First-principles data

formula  space group  case  functional  remark  result
Sc4CdZnO8  F-43m  neutral Cd-on-Sc antisite, 28-atom cell  HSE  -  calculated largest gap near E_F 3.500 eV; total magnetic moment per cell 1 μB; highest spin magnetic moment among all atomic sites 0.170 μB
Ga2B4As3Sb3  P3m1  neutral As_{B} (site 2 of 4), 36-atom cell  rSCAN  doubtful  total magnetic moment per cell 0.318 μB; highest spin magnetic moment among all atomic sites 0.020 μB